Calculated properties

Ba3PtO4 [I4/mmm]
functional: DFT-r2SCAN
density ρ: 7.65 g cm⁻³
decomposition energy (negative if stable): 44 meV/atom
cohesive energy per atom: 5.18 eV per atom

hexagonal Bi5MnNd3 [P63/mcm]
functional: DFT-PBEsol
density ρ: 10.22 g cm⁻³
decomposition energy (negative if stable): 125 meV/atom
N(EF): 0.51 per eV per atom

Sc3Ir2Cu [P-3m1]
functional: DFT-r2SCAN
density ρ: 9.68 g cm⁻³
decomposition energy (negative if stable): -7 meV/atom
cohesive energy per atom: 5.91 eV per atom
N(EF): 0.53 per eV per atom

monoclinic TlSb [C2/m]
functional: DFT-r2SCAN
density ρ: 8.20 g cm⁻³
decomposition energy (negative if stable): 25 meV/atom
cohesive energy per atom: 2.32 eV per atom
N(EF): 0.27 per eV per atom

orthorhombic K2C2O4 [Pbam]
functional: DFT-r2SCAN
density ρ: 2.43 g cm⁻³
decomposition energy (negative if stable): 33 meV/atom
cohesive energy per atom: 5.22 eV per atom

rhombohedral DyKTe2 [R-3m]
functional: DFT-r2SCAN
density ρ: 5.34 g cm⁻³
decomposition energy (negative if stable): -151 meV/atom

orthorhombic GaSm3O6 [Cmc21]
functional: r2SCAN+rVV10
density ρ: 7.26 g cm⁻³
decomposition energy (negative if stable): -14 meV/atom

orthorhombic CuIrB [Fdd2]
functional: DFT-r2SCAN
density ρ: 12.62 g cm⁻³
decomposition energy (negative if stable): -40 meV/atom
cohesive energy per atom: 5.95 eV per atom
N(EF): 0.159 per eV per atom

monoclinic Al2GaNa4Si3O12Cl [Cc]
functional: DFT-r2SCAN
density ρ: 2.49 g cm⁻³
decomposition energy (negative if stable): 0 meV/atom
cohesive energy per atom: 5.55 eV per atom

L12 AlCu3
functional: DFT-r2SCAN
density ρ: 7.48 g cm⁻³
decomposition energy (negative if stable): 11 meV/atom
cohesive energy per atom: 4.01 eV per atom
N(EF): 0.28 per eV per atom

orthorhombic Zn2Mg4La [Pnnm]
functional: DFT-r2SCAN
density ρ: 3.87 g cm⁻³
decomposition energy (negative if stable): 18 meV/atom
cohesive energy per atom: 2.15 eV per atom
N(EF): 0.50 per eV per atom

tetragonal ZnBeSi2As4 [I-4]
functional: DFT-r2SCAN
density ρ: 4.42 g cm⁻³
decomposition energy (negative if stable): 9 meV/atom
cohesive energy per atom: 3.53 eV per atom

monoclinic Ir2Y2Ge [C2/c]
functional: DFT-r2SCAN
density ρ: 10.48 g cm⁻³
decomposition energy (negative if stable): 5 meV/atom
cohesive energy per atom: 6.22 eV per atom
N(EF): 0.67 per eV per atom

trigonal Pt2BiTe3 [P-3m1]
functional: r2SCAN+rVV10
density ρ: 10.71 g cm⁻³
decomposition energy (negative if stable): 4 meV/atom
cohesive energy per atom: 4.11 eV per atom
N(EF): 0.40 per eV per atom

Y4Ni3Al [Pmm2]
functional: DFT-r2SCAN
density ρ: 5.46 g cm⁻³
decomposition energy (negative if stable): 58 meV/atom
cohesive energy per atom: 4.62 eV per atom
N(EF): 0.65 per eV per atom

orthorhombic Al2Ag5Mg [Immm]
functional: DFT-r2SCAN
density ρ: 6.95 g cm⁻³
decomposition energy (negative if stable): 117 meV/atom
N(EF): 0.32 per eV per atom

orthorhombic TaSr3As3O [Pnma]
functional: DFT-r2SCAN
density ρ: 5.07 g cm⁻³
decomposition energy (negative if stable): -94 meV/atom
cohesive energy per atom: 4.80 eV per atom

monoclinic SnTiSi [C2/c]
functional: DFT-PBEsol
density ρ: 6.27 g cm⁻³
decomposition energy (negative if stable): 254 meV/atom
N(EF): 0.41 per eV per atom

monoclinic GaTm2Si [P21/m]
functional: DFT-r2SCAN
density ρ: 8.40 g cm⁻³
decomposition energy (negative if stable): -13 meV/atom
N(EF): 0.52 per eV per atom

tetragonal PdV [P4/mmm]
functional: DFT-r2SCAN
density ρ: 9.02 g cm⁻³
decomposition energy (negative if stable): 37 meV/atom
cohesive energy per atom: 4.61 eV per atom
N(EF): 1.09 per eV per atom

hexagonal Sn3Pd4Sr2 [P-62m]
functional: DFT-r2SCAN
density ρ: 7.69 g cm⁻³
decomposition energy (negative if stable): 51 meV/atom
cohesive energy per atom: 4.00 eV per atom
N(EF): 0.54 per eV per atom

tetragonal Al5AgSe8 [P-42m]
functional: DFT-r2SCAN
density ρ: 4.14 g cm⁻³
decomposition energy (negative if stable): 11 meV/atom
cohesive energy per atom: 3.85 eV per atom

orthorhombic Ru2VTa3 [Cmmm]
functional: DFT-r2SCAN
density ρ: 14.15 g cm⁻³
decomposition energy (negative if stable): -9 meV/atom
cohesive energy per atom: 7.25 eV per atom
N(EF): 0.45 per eV per atom

NiGaGe [F-43m]
functional: DFT-r2SCAN
density ρ: 7.51 g cm⁻³
decomposition energy (negative if stable): 30 meV/atom
cohesive energy per atom: 4.06 eV per atom
N(EF): 0.33 per eV per atom

tetragonal Pb2ZnCdAs4 [I-4]
functional: r2SCAN+rVV10
density ρ: 6.65 g cm⁻³
decomposition energy (negative if stable): 104 meV/atom
cohesive energy per atom: 2.74 eV per atom
N(EF): 0.022 per eV per atom

tetragonal Co5Fe4 [I4/mmm]
functional: DFT-r2SCAN
density ρ: 8.41 g cm⁻³
decomposition energy (negative if stable): 51 meV/atom
cohesive energy per atom: 4.84 eV per atom
N(EF): 0.60 per eV per atom

monoclinic CuCoHf2Ge2 [P21/m]
functional: DFT-r2SCAN
density ρ: 11.23 g cm⁻³
decomposition energy (negative if stable): 2 meV/atom
cohesive energy per atom: 5.44 eV per atom
N(EF): 0.33 per eV per atom

triclinic Al4Sc4O11 [P1]
functional: r2SCAN+rVV10
density ρ: 4.19 g cm⁻³
decomposition energy (negative if stable): 84 meV/atom
cohesive energy per atom: 6.78 eV per atom

CsPb12 [I4/mmm]
functional: DFT-r2SCAN
density ρ: 9.84 g cm⁻³
decomposition energy (negative if stable): 23 meV/atom
cohesive energy per atom: 2.71 eV per atom
N(EF): 0.47 per eV per atom

orthorhombic Y2TeS2 [Immm]
functional: r2SCAN+rVV10
density ρ: 4.11 g cm⁻³
decomposition energy (negative if stable): 15 meV/atom
cohesive energy per atom: 5.63 eV per atom

tetragonal Pt5Pd2Fe [P4/mmm]
functional: DFT-r2SCAN
density ρ: 17.35 g cm⁻³
decomposition energy (negative if stable): 9 meV/atom
cohesive energy per atom: 5.34 eV per atom
N(EF): 0.86 per eV per atom

bixbyite Ho2O3
functional: r2SCAN+rVV10
density ρ: 8.68 g cm⁻³
decomposition energy (negative if stable): -548 meV/atom
lab value: density 8.41 g/cm³ (cubic, theoretical density)